[r2SCAN+rVV10//rev-vdW-DF2] surface-bound Rh(CH₃NC(CH₃)NCH₂) on rhodium (111) (remark: the same calculation in rev-vdW-DF2 missed its lab check; the slab's lower magnetic state isn't used): formation energy (against Rh(s), CH4(g), NH3(g) and H2(g)) = 5.03 eV
[RPBE//rev-vdW-DF2] CCHCHCHC adsorbate on Al₃Ta(110), Al-terminated (remark: the same calculation in rev-vdW-DF2 missed its lab check): formation energy (against CH4(g) and H2(g)) = 7.96 eV
[optB88-vdW//rev-vdW-DF2] Ti(cyclo[CCHCHCHCHCH])(C6H6) adsorbed on Si-terminated C54-TiSi2(111) (remark: the same calculation in rev-vdW-DF2 missed its lab check): formation energy (against Ti(s), CH4(g) and H2(g)) = 11.07 eV
[rev-vdW-DF2] CNH(ads) on TiSi(210) (Si-term., b < c < a) (remark: this method missed its lab check): formation energy (against CH4(g), NH3(g) and H2(g)) = 1.71 eV
[RPBE//rev-vdW-DF2] CH₂C(CH₂)NH₂ adsorbate on Cu(111) (remark: the same calculation in rev-vdW-DF2 missed its lab check): formation energy (against CH4(g), NH3(g) and H2(g)) = 4.56 eV
[optB88-vdW//rev-vdW-DF2] MoO(NH₃)Cl₃/β-Mo₂N(001) (mixed Mo/N termination) (remark: the same calculation in rev-vdW-DF2 missed its lab check): formation energy (against Mo(s), HCl(g), NH3(g), H2O(g) and H2(g)) = -7.58 eV
[r2SCAN meta-GGA] interstitial O near the interface of Si4O5N2 on Si(001), 5.0 Å into the amorphous Si4O5N2 from interface 2, bonded to 1 N + 1 Si at charge 0, bonded to 2 Si at charge -2, Fermi level at the VBM of Si, against O2 molecules (remark: one site in one model; not checked against measurements): formation energy (charge 0) = -0.07 eV
[HISS] substitutional N on the O site in amorphous In-Zn-O (In:Zn = 1:3), site-averaged, E_F at the CBM, relative to ½N₂ and ½O₂ (remark: a learned potential made the glass; not checked against measurements, and a related check on crystals missed; a single hole may be bound too weakly): formation energy (charge 0) = 4.86 eV
[HISS] F on O's site in amorphous In-Ga oxide (In:Ga = 1:5), at an O site originally bonded to Ga at 1.91 Å, Ga at 2.06 Å, Ga at 2.07 Å, In at 2.33 Å, Fermi level at the conduction band minimum, against ½F2 and ½O2 (remark: a learned potential made the glass; not checked against measurements; one site in one model): formation energy (charge +1) = -0.33 eV, formation energy (charge -1) = 0.54 eV
[HSE06 hybrid DFT] O_i in a-In-Ga-Zn-O (In:Ga:Zn = 5:1:3), at a site where it rests at charge 0 as a peroxide ion, with O bonded to In at 2.17 Å, In at 2.21 Å, and O bonded to Zn at 2.00 Å, Zn at 2.07 Å, Zn at 2.19 Å, Fermi level at the conduction band minimum, against ½O2 (remark: a learned potential made the glass; not checked against measurements, and a related check on crystals missed; a single hole may be bound too weakly; one site in one model): formation energy (charge -1) = 0.01 eV
[HSE06 hybrid DFT] a-InGaZnO₄ (cooled at 3 K/ps) with interstitial Cl, E_F = E_CBM, with respect to ½Cl₂, site geometry at charge -1: chloride ion, d(Cl–Zn) = 2.33 Å, d(Cl–Ga) = 2.35 Å (remark: a learned potential made the glass; not checked against measurements; one site in one model): formation energy (charge -1) = -0.30 eV
[RPBE//rev-vdW-DF2] adsorbed CH₃CH₂CH₂CH₂ on N/Ti-terminated TiN(100) (remark: the same calculation in rev-vdW-DF2 missed its lab check): formation energy (against CH4(g) and H2(g)) = 3.64 eV